With r²SCAN, we obtain for intermetallic ScZrCoAl₃ (P3̄m1, #164) a largest atomic moment of 1.32 μB, a magnetisation of 0.09 T, a size of the spin polarisation at Fermi level of 54 % and a lead of parallel spins over the best other order of 4 meV per magnetic atom.
With DD-r²SCANH with spin-orbit coupling, we obtain for cadmium aluminum tantalum oxide (Cd₂AlTaO₆) (P2₁/c, #14) a calculated band gap of 4.96 eV.
With r²SCAN+rVV10, we obtain for Mg₂GeTe₄ (Fd3̄m, #227) a bulk modulus of 46 GPa.
With r²SCAN+U, we obtain for lanthanum nickel gallium oxide (La₂NiGaO₆) (C2/m, #12) a net moment of 0.10 μB per atom.
With r²SCAN, we obtain for the (100) surface of Mn3Ga2Al (Cmmm) a work function of 4.47 eV.
Calculations on SrPb2In2O8 (P21/m) with r²SCAN yield a bulk modulus of 107 GPa.
With r²SCAN, we obtain for aluminum tungsten nitride (Al₂W₃N₆) (P6₃/mcm, #193) a bulk modulus of 301 GPa.
Calculations on bismuth indium selenide (BiInSe₃) (R3m, #160) with r²SCAN+rVV10 yield a bulk modulus of 35 GPa.